Simulation summary

Within HSE06, Tl3Nd2ErSe6 in C2/m (remark: 4f levels left out) is found to have a calculated bandgap energy of 1.65 eV.

ZnAl2O4 spinel in Fd-3m was studied in HSE06, where its calculated bandgap energy equals 5.99 eV.

CsK2InCl4 in P2/m was studied in HSE06, where its calculated bandgap energy equals 4.26 eV.

Within HSE06, La-123 (Ba2LaCu3O7) is found to have a calculated bandgap energy of 0.00 eV.

Within r²SCAN, Sm2DyYN4 in P2/m (remark: 4f levels left out) is found to have a calculated bandgap energy of 0.30 eV.

Zr2Fe2Ge2C in C2/m was studied in r²SCAN, where its calculated bandgap energy equals 0.00 eV.

Within HSE06, CuScW2O8 in P-1 is found to have a calculated bandgap energy of 2.10 eV.

BaTe3 in Pmm2 was studied in HSE06, where its calculated bandgap energy equals 0.00 eV.